At the r²SCAN level, the (110) surface plane of Rh3Te2 in #63 shows a surface energy of 0.7 J/m².